First-principles data

r2SCAN predicts that Ba4CaZr5O15 (space group P4/m) has a magnitude of the Ca quadrupole coupling constant of 0.188 MHz and a Ca NQR frequency ν_NQR (highest line) of 0.040 MHz.
r²SCAN+U gives Na2LiCoF6 (space group #87) a magnitude of the Li quadrupole coupling constant of 0.023 MHz, a Li NQR frequency ν_NQR (highest line) of 0.011 MHz, a principal component of the electric field gradient at the cobalt site of 0.33 ×10²¹ V/m², an asymmetry parameter of the electric field gradient at Co of 0.00, a magnitude of the Co quadrupole coupling constant of 3.39 MHz and a Co NQR frequency ν_NQR (highest line) of 0.727 MHz.
r2SCAN predicts that CaNiC2 (space group #38) has a magnitude of the Ni quadrupole coupling constant of 43.9 MHz, a Ni NQR frequency ν_NQR (highest line) of 22.0 MHz, a principal component of the electric field gradient at the carbon site of -4.14 ×10²¹ V/m² and an asymmetry parameter of the electric field gradient at C of 0.65.
r2SCAN gives VMo2B4 (space group Immm) a magnitude of the Mo quadrupole coupling constant of 1.58 MHz and a Mo NQR frequency ν_NQR (highest line) of 0.474 MHz.
r²SCAN+U+rVV10 predicts that K4VBr6 (space group #167) has a magnitude of the Br quadrupole coupling constant of 85.0 MHz and a Br NQR frequency ν_NQR (highest line) of 42.9 MHz.
r2SCAN gives Ti2RuGe2 (space group #127) a magnitude of the Ru quadrupole coupling constant of 22.7 MHz, a Ru NQR frequency ν_NQR (highest line) of 6.81 MHz, a principal component of the electric field gradient at the germanium site of 7.68 ×10²¹ V/m², an asymmetry parameter of the electric field gradient at Ge of 0.21, a magnitude of the Ge quadrupole coupling constant of 36.4 MHz and a Ge NQR frequency ν_NQR (highest line) of 6.04 MHz.
r2SCAN gives Ta2NbW3Mo6 (space group #71) a magnitude of the Nb quadrupole coupling constant of 2.04 MHz and a Nb NQR frequency ν_NQR (highest line) of 0.341 MHz.
r2SCAN predicts that GdCuSnSe2S (space group #63) has a magnitude of the Cu quadrupole coupling constant of 3.96 MHz, a Cu NQR frequency ν_NQR (highest line) of 2.02 MHz, a principal component of the electric field gradient at the tin site of -4.35 ×10²¹ V/m², an asymmetry parameter of the electric field gradient at Sn of 0.25, a principal component of the electric field gradient at the selenium site of 3.79 ×10²¹ V/m² and an asymmetry parameter of the electric field gradient at Se of 0.96.
r2SCAN gives V4Sn2CN (space group #164) a magnitude of the N quadrupole coupling constant of 0.140 MHz and a N NQR frequency ν_NQR (highest line) of 0.105 MHz.
r2SCAN predicts that rubidium periodate (space group #88) has a magnitude of the I quadrupole coupling constant of 8.16 MHz, an I NQR frequency ν_NQR (highest line) of 2.45 MHz, a principal component of the electric field gradient at the oxygen site of 18.6 ×10²¹ V/m², an asymmetry parameter of the electric field gradient at O of 0.03, a magnitude of the O quadrupole coupling constant of 11.5 MHz and an O NQR frequency ν_NQR (highest line) of 3.45 MHz.
r2SCAN gives Ba2Sr4Pd (space group #10) a magnitude of the Pd quadrupole coupling constant of 35.8 MHz and a Pd NQR frequency ν_NQR (highest line) of 9.54 MHz.
r2SCAN predicts that La8PdIn2 (space group #71) has a magnitude of the In quadrupole coupling constant of 68.1 MHz and an In NQR frequency ν_NQR (highest line) of 11.3 MHz.